DFT results

BaTa2Se2S4 [Cm] by PET-MAD-S 1.6 (machine-learned potential) -> shear modulus (Hill average) 14.95 GPa, Young's modulus (Hill average) 39.75 GPa, highest zone-centre vibration of the computed cell 421.9 cm⁻¹, Poisson's ratio (Hill average) 0.330, longitudinal speed of sound in a polycrystal 3.365 km/s, transverse speed of sound in a polycrystal 1.695 km/s
tungsten carbide (W$_4$C$_3$) [R$\bar{3}$m, no. 166] by PET-OMat-S (machine-learned potential) -> shear modulus (Hill average) 154.1 GPa, Young's modulus (Hill average) 398.7 GPa, elastic constant C11 502.8 GPa, elastic constant C12 177.9 GPa, elastic constant C13 251.1 GPa, elastic constant C33 559.1 GPa